DFT results

According to r2SCAN+rVV10, HfO2 (polar orthorhombic Pca2₁) doped with Y on 6.25% of the cation sublattice and charge-balanced by vacancies on 1.56% of O sites (film orientation (001), biaxial strain +1%, one Hf30Y2O63 SQS, switching path: uniform, polar ↔ spacer layer swap) has an anion switching displacement relative to the cations (mean) of 0.518 Å and a path-averaged effective charge of an anion of -1.91 e.
According to r2SCAN+rVV10, Ce-substituted Pca2₁ HfO2, 12.5% of cation sites (ε = 0% (biaxial), (111) film, Hf28Ce4O64 SQS supercell, uniform P reversal, oxygen moving across the cation planes via a Pbcm structure) has an anion switching displacement relative to the cations (mean) of 0.741 Å and a path-averaged effective charge of an anion of -2.05 e.
At the r2SCAN+rVV10 level, polar orthorhombic (Pca21) HfO2 with Y on 6.25% of the cation sites and W on 3.12% of the cation sites (stress-free, one quasi-random Hf29Y2WO64 cell, uniform polarization reversal with the polar and spacer layers swapping roles) shows an anion switching displacement relative to the cations (mean) of 0.570 Å and a path-averaged effective charge of an anion of -1.95 e.
According to r2SCAN+rVV10, HfO2 (polar orthorhombic Pca2₁) doped with Sr on 6.25% of the cation sublattice and charge-balanced by vacancies on 3.12% of O sites (ε = -2% (biaxial), (001) film, Hf30Sr2O62 SQS supercell, uniform P reversal, oxygen moving across the cation planes via a Pbcm structure) has an anion switching displacement relative to the cations (mean) of 0.660 Å and a path-averaged effective charge of an anion of -1.97 e.
At the r2SCAN+rVV10 level, Hf0.5Zr0.5O2 (polar orthorhombic Pca2₁) doped with Er on 6.25% of the cation sublattice and charge-balanced by vacancies on 1.56% of O sites (biaxially strained (+2%) (001) film, single Hf15Zr15Er2O63 SQS, coherent polarization reversal through the tetragonal structure) (remark: the tetragonal structure is no minimum here, so the path may pass by others) shows an anion switching displacement relative to the cations (mean) of 0.496 Å and a path-averaged effective charge of an anion of -1.87 e.
According to r2SCAN+rVV10, polar orthorhombic (Pca21) ZrO2 with Eu on 6.25% of the cation sites and compensating vacancies on 1.56% of the O sites (stress-free, one quasi-random Zr30Eu2O63 cell, uniform polarization reversal through the tetragonal structure) has an anion switching displacement relative to the cations (mean) of 0.518 Å and a path-averaged effective charge of an anion of -1.99 e.